Calculated properties

Calculations on Al2MnH5 (space group #107) with r²SCAN yield a formation enthalpy of -0.04 eV atom⁻¹. With r²SCAN, we obtain for PtFeNb2 (space group #123) a formation enthalpy of -0.26 eV atom⁻¹. Calculations on CdLi2P4O12 (space group #62) with r²SCAN yield a formation enthalpy of -2.32 eV atom⁻¹. Calculations on AuPd5Nb6 (space group #71) with r²SCAN yield a formation enthalpy of -0.29 eV atom⁻¹.